Compound & System & Functional & Remark & Result \\
\hline
bare RuAl(110) & surface Al atom (bonded to 6 Ru and 4 Al, and to Ru of the adsorbate; level with the adsorbate-free surface's top heavy atom; one of 2 alike) beside reacted RuCp2 (split into C10H9Ru (on Al and Ru) and H (on Ru)), coverage 1.00 per nm² & PBEsol ΔSCF on r2SCAN+rVV10 geometries & its lab check passed, but had no case like this; other products may be lower & Al 2p3/2 binding energy shift relative to the substrate peak 0.39 eV \\
Mo(110) with half a monolayer of O adsorbed at three-fold hollows in a (2×1) pattern & Al atom (bonded to O and 2 C, and to O of the surface) of intact adsorbed AlMe2(OiPr), coverage 0.89 per nm² & r2SCAN ΔSCF on r2SCAN+rVV10 geometries & not checked against measurements; at best metastable, as a reacted form is lower & core-level Al 2p3/2 binding-energy shift (relative to Al bonded to O and 2 C in gaseous AlMe2(OiPr), after adding the adsorbate-free surface's work function) -1.15 eV; initial-state part of the Al 2p3/2 shift (relative to Al bonded to O and 2 C in gaseous AlMe2(OiPr), after adding the adsorbate-free surface's work function) 0.83 eV; final-state (screening) part of the Al 2p3/2 shift (relative to Al bonded to O and 2 C in gaseous AlMe2(OiPr), after adding the adsorbate-free surface's work function) -1.98 eV \\
gaseous aluminium triiodide (AlI3) & Al atom (bonded to 3 I), isolated molecule & RPBE ΔSCF on r2SCAN+rVV10 geometries & its lab check passed, but lacked some of these elements & Al 2p3/2 BE shift from Al with 3 bonded Cl neighbors in AlCl3 vapor -1.00 eV \\
clean α-Al2O3(0001) & surface Al atom (bonded to 3 O, and to N of the adsorbate; 0.4 Å above the adsorbate-free surface's top heavy atom) beside intact adsorbed trisilylamine, coverage 0.73 per nm² & PBEsol ΔSCF on r2SCAN+rVV10 geometries & its lab check passed, but had no case like this; at best metastable, as a reacted form is lower & Al 2p3/2 binding energy shift relative to the substrate peak 0.07 eV \\
clean NiAl(110) & surface Al atom (bonded to 6 Ni and 4 Al, and to O of the adsorbate; 0.1 Å above the adsorbate-free surface's top heavy atom; one of 2 alike) beside intact adsorbed HCHO, coverage 1.08 per nm² & r2SCAN ΔSCF on r2SCAN+rVV10 geometries & its lab check passed, but had no case like this & Al 2p3/2 binding energy shift relative to the substrate peak 0.41 eV; ΔBE_initial(Al 2p3/2) vs. substrate peak 0.54 eV; screening component of the substrate-referenced aluminum 2p3/2 binding-energy shift -0.13 eV \\
α-cristobalite SiO2(101) with 4.9 single silanols per nm² & Al atom (bonded to 3 Cl, and to O of the surface) of intact adsorbed Al2Cl6, coverage 0.61 per nm² & HSE06 ΔSCF on r2SCAN+rVV10 geometries & not checked against measurements; partly dissociated, with a bond stretched by over 18%; at best metastable, as a reacted form is lower & Al 2p3/2 BE shift from Al with 4 bonded Cl neighbors in Al2Cl6 vapor -0.95 eV \\
bare (111)-oriented iridium surface & Al atom (bonded to 3 Cl, and to Ir of the surface) of intact adsorbed AlCl3, coverage 0.98 per nm² & PBEsol ΔSCF on r2SCAN+rVV10 geometries & not checked against measurements & ΔBE(Al 2p3/2) vs. Al bonded to 3 Cl in gas-phase AlCl3, after adding the work function Φ of the adsorbate-free surface -3.36 eV \\
bare (110)-oriented tungsten surface & Al atom (in C2H5Al; bonded to C, and to 4 W of the surface) of reacted AlEt3 (split into C2H5Al (on W) and 2 × C2H5 (on W)), coverage 0.88 per nm² & r2SCAN ΔSCF on r2SCAN+rVV10 geometries & not checked against measurements; other products may be lower & core-level Al 2p3/2 binding-energy shift (relative to Al bonded to 3 C in gaseous AlEt3, after adding the adsorbate-free surface's work function) -2.20 eV; initial-state part of the Al 2p3/2 shift (relative to Al bonded to 3 C in gaseous AlEt3, after adding the adsorbate-free surface's work function) 1.19 eV; final-state (screening) part of the Al 2p3/2 shift (relative to Al bonded to 3 C in gaseous AlEt3, after adding the adsorbate-free surface's work function) -3.39 eV \\
amorphous InGaZnO4 with 6.9 OH groups/nm² & Al atom (bonded to 3 C, and to O of the surface) of intact adsorbed AlMe3, coverage 0.86 per nm² & r2SCAN ΔSCF on r2SCAN+rVV10 geometries & not checked against measurements; one small patch, and a learned potential made the glass; the surface is metastable, as it has a lower form; at best metastable, as a reacted form is lower & Al 2p3/2 chemical shift referenced to Al bonded to 3 C in trimethylaluminum (TMA) vapor -2.34 eV; initial-state part of the Al 2p3/2 shift (relative to Al bonded to 3 C in gaseous AlMe3) -1.15 eV; final-state (screening) part of the Al 2p3/2 shift (relative to Al bonded to 3 C in gaseous AlMe3) -1.19 eV \\
NH2/H-terminated AlN(10-10) (one NH2 on each top-layer Al, one H on each top-layer N) & Al atom (in C2H6Al; bonded to 2 C, and to 2 N of the surface) of the adsorbed product of the step N-H* + AlMe3 → N-AlMe2* + CH4, coverage 1.08 per nm² & r2SCAN ΔSCF on r2SCAN+rVV10 geometries & its lab check passed, but had no case like this; the product may have lower forms & Al 2p3/2 binding energy shift relative to the substrate peak -0.24 eV; ΔBE_initial(Al 2p3/2) vs. substrate peak -0.55 eV; screening component of the substrate-referenced aluminum 2p3/2 binding-energy shift 0.31 eV \\
gaseous methylaluminium (AlMe) & Al atom (bonded to C), isolated molecule & r2SCAN ΔSCF on r2SCAN+rVV10 geometries & its lab check passed, but lacked some of these elements & Al 2p3/2 BE shift from Al with 3 bonded Cl neighbors in AlCl3 vapor -1.82 eV; ΔBE_initial(Al 2p3/2) vs. Al bonded to 3 Cl in AlCl3(g) -2.39 eV; Al 2p3/2 BE shift due to final-state effects, referenced to Al with 3 bonded Cl neighbors in AlCl3 vapor 0.57 eV \\
Si(100)-(2×1), with one OH and one H on each dimer, and every OH on the same side of the row & Al atom (in C2H6Al; bonded to 2 C, and to 2 O of the surface) of reacted AlMe3 (split into C2H7AlO (with OH from the slab, on O) and CH3 (on Si)), coverage 0.85 per nm² & HSE06 ΔSCF on r2SCAN+rVV10 geometries & not checked against measurements; other products may be lower & Al 2p3/2 chemical shift referenced to Al bonded to 3 C in trimethylaluminum (TMA) vapor -1.76 eV \\